Computed values

According to r²SCAN, TiSiC2 (P3m1) (under -1.5% of biaxial strain in the (0001) plane (on the ordered crystal's own axes)) has a computed maximum gap around the Fermi energy of 1.295 eV and a computed E_gap (HOMO-LUMO) of 1.295 eV. At the r²SCAN level, a Ti(In) center in rhombohedral ScInN2 (R-3m) (biaxial ε_∥ = +1.6% in (0001) ({111} in cubic indices), 1/7 substitution) shows a computed maximum gap around the Fermi energy of 1.546 eV and a computed E_gap (HOMO-LUMO) of 0.000 eV. At the r2SCAN+D3(BJ)+SOC level, monoclinic Ga4Al2P5N (C2) shows a computed maximum gap around the Fermi energy of 1.315 eV and a computed E_gap (HOMO-LUMO) of 1.315 eV. At the HSE06@PBE level, P substituting for O (next to 2 Al) in YAlO3 (R3) (16.7% P) shows a computed maximum gap around the Fermi energy of 2.477 eV, a computed E_gap (HOMO-LUMO) of 0.810 eV, a total spin moment m_s of the cell of 1 Bohr magnetons and a highest spin moment of any atom of 0.266 Bohr magnetons. According to GGA-PBE, an ultrathin sheet of silicon phosphide (SiP) has a computed maximum gap around the Fermi energy of 1.892 eV and a computed E_gap (HOMO-LUMO) of 1.892 eV. At the GGA-PBEsol level, an ultrathin sheet of chromium silicon telluride (CrSiTe3) shows a computed maximum gap around the Fermi energy of 0.373 eV and a computed E_gap (HOMO-LUMO) of 0.373 eV. At the GGA-PBEsol level, Si substituting for Ti in rutile TiO2 (P42/mnm) (1 in 8) shows a computed maximum gap around the Fermi energy of 1.790 eV and a computed E_gap (HOMO-LUMO) of 1.790 eV. In experiments on undoped TiO2 (rutile, P42/mnm), the band gap is 3.0 eV (bulk). At the GGA-PBE level, a Mn(Cu) center in cuprite cuprous oxide (substitution level 1/32) (remark: doubtful: the moment doesn't fit the electron count, so bands are partly filled on this k-mesh) shows a computed maximum gap around the Fermi energy of 0.332 eV and a computed E_gap (HOMO-LUMO) of 0.000 eV. As measured, undoped Cu2O (Pn-3m) has a band gap of 2.17 eV (0 K, direct). According to r²SCAN, a Ge(Sb) center in orthorhombic Mg3AsSb (Pmm2) (12.5% Ge doping) has a computed maximum gap around the Fermi energy of 0.633 eV and a computed E_gap (HOMO-LUMO) of 0.000 eV. According to HSE06@PBE, an Al(Ga) center in hexagonal gallium nitride (substitution level 1/18) has a computed maximum gap around the Fermi energy of 3.342 eV and a computed E_gap (HOMO-LUMO) of 3.342 eV. Experiment gives undoped GaN (P63mc) a band gap of 3.36 eV (300 K, direct). According to LDA, V substituting for Hf (site 3 of 3) in Hf3Zr3N4O6 (Cm) (16.7% V) (remark: doubtful) has a computed maximum gap around the Fermi energy of 1.376 eV. At the HSE level, a neutral S-on-Te antisite in Al4TeSeS2 (P3m1) (72-atom cell) shows a computed maximum gap around the Fermi energy of 1.566 eV and a computed E_gap (HOMO-LUMO) of 1.566 eV.